First-principles data

1. Ti4ZrHfN6 (C2/m), carbon at the nitrogen position (C_N) (next to 1 Hf, 3 Ti and 2 Zr), 8.33% C-doped: DFT (r2SCAN) cell length a 15.94 Å, lattice constant b 3.090 Å, c lattice constant 5.357 Å, average of the 6 shortest interatomic distances from the doping site 2.182 Å, relative change in volume per atom 0.634 %